the reaction Si2Cl6* → SiCl2SiCl3* + Cl* on Si-terminated NbSi2(10-12) precovered with 3.9 CH3O per nm², 1.53 nm² cell by harmonic transition-state theory on r2SCAN+rVV10//rev-vdW-DF2 (remark: the same calculation in rev-vdW-DF2 missed its lab check on clean surfaces' barriers; the surface itself rearranges; the layer rearranges into a higher form than its reference, and a lower one may exist; an adsorbed state may be short-lived; may be too fast, as any rise to the separated fragments isn't counted) -> log10 k_fwd (s⁻¹) at 200 °C 5.7, log10 k_fwd (s⁻¹) at 300 °C 6.9, log10 k_fwd (s⁻¹) at 400 °C 7.8
reaction ZrCp2Cl* → ZrCpCl* + (Cp)* on Si-terminated ZrSi2(021) (axes c < a < b) by harmonic transition-state theory on rev-vdW-DF2 (remark: this method missed its lab check on barriers; DFT didn't follow the whole path) -> log10 k_fwd (s⁻¹) at 200 °C 2.8, log10 k_fwd (s⁻¹) at 300 °C 4.7, log10 k_fwd (s⁻¹) at 400 °C 6.0, log10 of the backward rate constant in site⁻¹ s⁻¹ at 300 °C and unit coverages 0.0
reaction cyclo[CCHCHCHCH]* → CHCHCHCHC* on Al/Cu-terminated θ-CuAl2(101) by harmonic transition-state theory on RPBE//rev-vdW-DF2 -> log10 k_fwd (s⁻¹) at 200 °C -4.6, log10 k_fwd (s⁻¹) at 300 °C -1.5, log10 k_fwd (s⁻¹) at 400 °C 0.7, log10 of the reverse rate coefficient in s⁻¹ at 300 °C 6.7
SiCl₂CH₃* → SiClCH₃* + Cl* on the Si-terminated Mo₅Si₃(110) surface by harmonic transition-state theory on RPBE//rev-vdW-DF2 -> log10 k_fwd (s⁻¹) at 200 °C 11.2, log10 k_fwd (s⁻¹) at 300 °C 11.5, log10 k_fwd (s⁻¹) at 400 °C 11.7, log10 of the backward rate constant in site⁻¹ s⁻¹ at 300 °C and unit coverages 4.5
scission of surface-bound Ti(C₆H₆)₂ into surface-bound Ti(C₆H₆) and C₆H₆ on the N/Ti termination of TiN(100) by harmonic transition-state theory on rev-vdW-DF2 (remark: this method missed its lab check on barriers; the path may rise further; only an estimate, as no saddle converged) -> log10 k_fwd (s⁻¹) at 200 °C -7.4, log10 k_fwd (s⁻¹) at 300 °C -3.7, log10 k_fwd (s⁻¹) at 400 °C -1.1, log10 of the backward rate constant in site⁻¹ s⁻¹ at 300 °C and unit coverages -2.6, reactive sticking coefficient at 300 °C (log10) -12.8
surface reaction Al(CH₃CH(CH₂)CH₃)2(ads) + Ti(CH₃)Cl₃(ads) → Al(CH₃CH(CH₂)CH₃)2Cl(ads) + Ti(CH₃)Cl₂(ads) on Al-terminated Al₃Ti(110) by harmonic transition-state theory on RPBE//rev-vdW-DF2 (remark: only an estimate, as no saddle converged) -> log10 of the forward rate constant in s⁻¹ at 200 °C, per site at unit coverages 5.2, log10 of the forward rate constant in s⁻¹ at 300 °C, per site at unit coverages 6.5, log10 of the forward rate constant in s⁻¹ at 400 °C, per site at unit coverages 7.4, log10 of the backward rate constant in site⁻¹ s⁻¹ at 300 °C and unit coverages 10.1
surface step H₂O* + F* → HF* + OH* on an Ru(0001) slab carrying 11.8 preadsorbed F atoms per nm², 1.02 nm² cell by harmonic transition-state theory on r2SCAN+rVV10//rev-vdW-DF2 (remark: the same calculation in rev-vdW-DF2 missed its lab check on clean surfaces' barriers) -> log10 of the forward rate constant in s⁻¹ at 200 °C, per site at unit coverages 4.4, log10 of the forward rate constant in s⁻¹ at 300 °C, per site at unit coverages 5.9, log10 of the forward rate constant in s⁻¹ at 400 °C, per site at unit coverages 6.9
reaction Ru(Me-amd)(CO)2* → Ru(Me-amd)(CO)* + CO* on Al/Ru-terminated RuAl(110), Me-amd: N,N'-dimethylacetamidinate by harmonic transition-state theory on r2SCAN+rVV10//rev-vdW-DF2 (remark: the same calculation in rev-vdW-DF2 missed its lab check on barriers; an earlier saddle may be higher; the slab's lower magnetic state isn't used) -> log10 k_fwd (s⁻¹) at 200 °C 9.9, log10 k_fwd (s⁻¹) at 300 °C 10.2, log10 k_fwd (s⁻¹) at 400 °C 10.5, log10 of the backward rate constant in site⁻¹ s⁻¹ at 300 °C and unit coverages 8.6